First-principles data

DD-RSH-CAM predicts that Ge_Te in sphalerite zinc telluride (remark: spin-orbit coupling matters here, and is left out) has a (+1/0) donor level above the valence band of 0.43 eV, a (+1/0) donor level below the conduction band of 2.37 eV, a (0/-1) acceptor level above the valence band of 0.82 eV, a (0/-1) acceptor level below the conduction band of 1.99 eV, a (-1/-2) double acceptor level above the valence band of 1.48 eV and a (-1/-2) double acceptor level below the conduction band of 1.32 eV.

r2SCAN with HSE06 band edges predicts that Mn_i in baddeleyite-type hafnium oxide (remark: a lower state may be missing; less sure for a partly filled d or f shell; an unsure finite-size correction; the host's gap may be too narrow) has a (+3/+2) triple donor level above the valence band of 2.17 eV and a (+3/+2) triple donor level below the conduction band of 3.51 eV.